{"formula": "monoclinic Ba2BiTaO6", "case": "+2% uniaxial deformation along [001], cell otherwise fixed", "xc": "r2SCAN", "remark": "without LO-TO splitting", "top zone-centre optical mode [cm^-1]": 755}
{"formula": "BaMg2SeS2", "sg": "Immm", "case": "-3% uniaxial strain along [001]", "xc": "HISS", "calculated E_g^dir [eV]": 3.225}
{"formula": "CrMo4", "sg": "R-3m", "xc": "r2SCAN", "crystallographic density D_x [g/cc]": 9.742, "average nearest-neighbour interatomic distance [Å]": 2.669, "a-axis lattice constant [Å]": 4.383, "c-axis lattice parameter [Å]": 13.40, "avg. NN distance at the Cr site (8 neighbors) [Å]": 2.677}
{"formula": "CaZnIn5", "sg": "P4/mmm", "xc": "HSE06", "remark": "doubtful: it includes the strain energy of another functional's geometry", "formation energy from the elements [eV per atom]": -0.18}
{"formula": "MoAs2", "sg": "C2/m", "xc": "vdW-DF2", "near-Fermi-level density of states (DOS, window half-width ≈ 0.2 eV) [states/eV per atom]": 0.384}
{"formula": "HfSiC2", "sg": "No. 186", "xc": "r2SCAN+rVV10", "m_e* [m_e]": 0.34}
{"formula": "Ti4Al3Ag", "sg": "No. 139", "xc": "PBEsol", "near-Fermi-level density of states (DOS, window half-width ≈ 0.4 eV) [states/eV per atom]": 0.956, "modulus of rigidity (Hill average) [GPa]": 59.43, "Young's modulus E in the Hill approximation [GPa]": 153.7, "largest normal-mode wavenumber at the simulation cell's Brillouin-zone center [cm^-1]": 327.7, "ΔE_mix vs. P4/mmm TiAl and P4/mmm TiAg [meV/atom]": -16.79, "Poisson's ratio from the Hill-averaged bulk and shear moduli": 0.293}
{"formula": "YZrAl4", "sg": "F-43m", "xc": "r2SCAN", "near-Fermi-level density of states (DOS, window half-width ≈ 0.2 eV) [states/eV per atom]": 0.333}
{"formula": "Ru2AuAl3", "sg": "No. 65", "xc": "PBEsol", "remark": "without LO-TO splitting", "top zone-centre optical mode [cm^-1]": 344}
{"formula": "CdZn7Se2Te6", "sg": "Pmm2", "case": "-0.8% biaxial strain in the (010) plane", "xc": "HSEsol", "calculated band-gap energy [eV]": 1.77}
{"formula": "YAuZn2Ge", "sg": "I4mm", "xc": "PBEsol", "elastic constant C33 [GPa]": 169.6, "elastic constant C44 [GPa]": 44.17, "Drude ħω_p (rms average over x, y and z) [eV]": 4.452, "in-plane Drude plasma frequency [eV]": 4.896, "c-axis Drude plasma frequency [eV]": 3.397, "direction-averaged ρλ [10⁻¹⁶ Ω m²]": 17.27}
{"formula": "CdMn2SnO6", "sg": "No. 146", "xc": "r2SCAN", "crystallographic density D_x [g/cc]": 6.367, "average nearest-neighbour interatomic distance [Å]": 1.994, "a-axis lattice constant [Å]": 5.248, "c-axis lattice parameter [Å]": 14.33, "avg. NN distance at the Cd site (3 neighbors) [Å]": 2.210}
{"formula": "SbNTe", "sg": "No. 14", "xc": "rVV10", "formation energy from the elements [eV per atom]": 0.05}
{"formula": "SnGe6Si", "sg": "No. 82", "case": "+2% equibiaxial strain in (001)", "xc": "r2SCAN", "wavenumber of the lowest-lying optical phonon at the Brillouin zone centre (negative if imaginary) [cm^-1]": 79.16}
{"formula": "Zr8MgAl", "sg": "No. 83", "xc": "HSE06", "remark": "without LO-TO splitting", "top zone-centre optical mode [cm^-1]": 266}
{"formula": "Rb2Ag2HfS4", "sg": "No. 21", "xc": "r2SCAN", "m_e* [m_e]": 0.39}